Task: estimate the r²SCAN ΔSCF result for a metal with a share of the trapped electrons at interstitial H (charge -1; with two electrons trapped on metals) in amorphous InGaZnO_x (In/Ga/Zn molar ratio 4/2/3) (remark: not checked against measurements; a learned potential made the glass; most sites may ionize in a larger cell; some sites include a lasting rearrangement of the glass; most sites are probably less stable than at charge +1).
Answer: site-to-site variation (1σ) in the In 3d core-level shift across the 28 sites where the atom in question is In 0.28 eV and site-to-site variation (1σ) in the Zn 2p core-level shift across the 5 sites where the atom in question is Zn 0.30 eV

Q: What does LAK ΔSCF on r²SCAN geometries give for the metal atom (of those within 4 Å) whose 1s level changes most at interstitial H (charge +1) in non-crystalline In-Zn oxide of metal composition In:Zn = 1:1 (remark: not checked against measurements; a learned potential made the glass; most sites include a lasting rearrangement of the glass)?
A: The site-to-site variation (1σ) in the In 3d core-level shift across the 8 sites where the atom in question is In is 0.14 eV.

Task: estimate the r²SCAN ΔSCF result for the nearest metal to an H on metal at interstitial H (charge -1) in amorphous InGaZnO4 (cooled at 3 K/ps) (remark: not checked against measurements; a learned potential made the glass; most sites include a lasting rearrangement of the glass; most sites probably have a lower form).
Answer: site-to-site variation (1σ) in the In 3d core-level shift across the 7 sites where the atom in question is In 0.32 eV and site-to-site variation (1σ) in the Zn 2p core-level shift across the 15 sites where the atom in question is Zn 0.21 eV

Task: estimate the LAK ΔSCF on r²SCAN geometries result for a metal with a share of the trapped electrons at interstitial H (charge -1; with two electrons trapped on metals) in amorphous In-Ga oxide (In:Ga = 1:1) (remark: not checked against measurements; a learned potential made the glass; some sites may ionize in a larger cell; some sites aren't minima in HSE06; most sites include a lasting rearrangement of the glass; most sites are probably less stable than at charge +1).
Answer: site-to-site variation (1σ) in the In 3d core-level shift across the 23 sites where the atom in question is In 0.22 eV

Task: estimate the HSE06 ΔSCF on r²SCAN geometries result for the nearest metal to an H on metal at interstitial H (charge -1) in non-crystalline In-Ga oxide of metal composition In:Ga = 3:1 (remark: not checked against measurements; a learned potential made the glass; some sites aren't minima in HSE06; some sites include a lasting rearrangement of the glass; most sites probably have a lower form).
Answer: site-to-site variation (1σ) in the In 3d core-level shift across the 13 sites where the atom in question is In 0.24 eV

Task: estimate the HSE06 ΔSCF on r²SCAN geometries result for the nearest metal to an H on metal at an O vacancy holding one H (charge +1) in amorphous In-Ga-Zn oxide (In:Ga:Zn = 3:1:2) (remark: not checked against measurements; a learned potential made the glass; some sites aren't minima in HSE06; some sites include a lasting rearrangement of the glass).
Answer: site-to-site variation (1σ) in the In 3d core-level shift across the 9 sites where the atom in question is In 0.21 eV

Q: What does HSE06 ΔSCF on r²SCAN geometries give for a metal with a share of the trapped electrons at an O vacancy holding one H (charge -1; with two electrons trapped on metals) in amorphous In2O3 (a-In2O3) (remark: not checked against measurements; a learned potential made the glass; most sites may ionize in a larger cell; some sites include a lasting rearrangement of the glass; most sites are probably less stable than at charge +1)?
A: The site-to-site variation (1σ) in the In 3d core-level shift across the 5 sites where the atom in question is In is 0.24 eV.

Q: What does HSE06 ΔSCF on r²SCAN geometries give for a metal with a share of the trapped electrons at an O vacancy holding one H (charge -1; with two electrons trapped on metals) in amorphous InGaZnO_x (In/Ga/Zn molar ratio 1/3/2) (remark: not checked against measurements; a learned potential made the glass; some sites may ionize in a larger cell; some sites include a lasting rearrangement of the glass; most sites are probably less stable than at charge +1)?
A: The site-to-site variation (1σ) in the In 3d core-level shift across the 10 sites where the atom in question is In is 0.32 eV.

Task: estimate the LAK ΔSCF on r²SCAN geometries result for the metal atom (of those within 4 Å) whose 1s level changes most at an O vacancy (charge +2) in amorphous InGaZnO_x (In/Ga/Zn molar ratio 4/1/1) (remark: not checked against measurements; a learned potential made the glass; most sites include a lasting rearrangement of the glass).
Answer: site-to-site variation (1σ) in the In 3d core-level shift across the 13 sites where the atom in question is In 0.41 eV

Q: What does r²SCAN ΔSCF give for a metal with a share of the trapped electrons at interstitial H (charge -1; with two electrons trapped on metals) in amorphous InGaZnO_x (In/Ga/Zn molar ratio 10/1/1) (remark: not checked against measurements; a learned potential made the glass; most sites may ionize in a larger cell; some sites aren't minima in HSE06; most sites include a lasting rearrangement of the glass; most sites are probably less stable than at charge +1)?
A: The site-to-site variation (1σ) in the In 3d core-level shift across the 23 sites where the atom in question is In is 0.22 eV.

Task: estimate the LAK ΔSCF on r²SCAN geometries result for a metal with a share of the trapped electrons at interstitial H (charge -1; with two electrons trapped on metals) in amorphous InGaZnO_x (In/Ga/Zn molar ratio 3/1/1) (remark: not checked against measurements; a learned potential made the glass; most sites may ionize in a larger cell; most sites include a lasting rearrangement of the glass; most sites are probably less stable than at charge +1).
Answer: site-to-site variation (1σ) in the In 3d core-level shift across the 17 sites where the atom in question is In 0.26 eV

Q: What does LAK ΔSCF on r²SCAN geometries give for the metal atom (of those within 4 Å) whose 1s level changes most at interstitial H (charge +1) in amorphous InGaZnO_x (In/Ga/Zn molar ratio 1/1/2) (remark: not checked against measurements; a learned potential made the glass; some sites include a lasting rearrangement of the glass)?
A: The site-to-site variation (1σ) in the In 3d core-level shift across the 4 sites where the atom in question is In is 0.11 eV and the site-to-site variation (1σ) in the Zn 2p core-level shift across the 12 sites where the atom in question is Zn is 0.33 eV.

Q: What does HSE06 ΔSCF on r²SCAN geometries give for a metal with a share of the trapped electrons at interstitial H (charge -1; with two electrons trapped on metals) in non-crystalline In-Zn oxide of metal composition In:Zn = 1:5 (remark: not checked against measurements; a learned potential made the glass; most sites may ionize in a larger cell; some sites include a lasting rearrangement of the glass; most sites are probably less stable than at charge +1)?
A: The site-to-site variation (1σ) in the In 3d core-level shift across the 5 sites where the atom in question is In is 0.30 eV and the site-to-site variation (1σ) in the Zn 2p core-level shift across the 10 sites where the atom in question is Zn is 0.32 eV.

Task: estimate the r²SCAN ΔSCF result for a metal with a share of the trapped electrons at interstitial H (charge -1; with two electrons trapped on metals) in amorphous InGaZnO_x (In/Ga/Zn molar ratio 2/3/1) (remark: not checked against measurements; a learned potential made the glass; most sites may ionize in a larger cell; some sites include a lasting rearrangement of the glass; most sites are probably less stable than at charge +1).
Answer: site-to-site variation (1σ) in the In 3d core-level shift across the 7 sites where the atom in question is In 0.28 eV

Q: What does r²SCAN ΔSCF give for the metal atom (of those within 4 Å) whose 1s level changes most at an O vacancy (charge +2) in amorphous InGaZnO_x (In/Ga/Zn molar ratio 5/1/3) (remark: not checked against measurements; a learned potential made the glass; some sites aren't minima in HSE06; some sites include a lasting rearrangement of the glass)?
A: The site-to-site variation (1σ) in the In 3d core-level shift across the 10 sites where the atom in question is In is 0.30 eV.

Q: What does r²SCAN ΔSCF give for the metal atom (of those within 4 Å) whose 1s level changes most at interstitial H (charge +1) in amorphous InGaZnO_x (In/Ga/Zn molar ratio 3/2/1) (remark: not checked against measurements; a learned potential made the glass; some sites include a lasting rearrangement of the glass)?
A: The site-to-site variation (1σ) in the In 3d core-level shift across the 4 sites where the atom in question is In is 0.27 eV.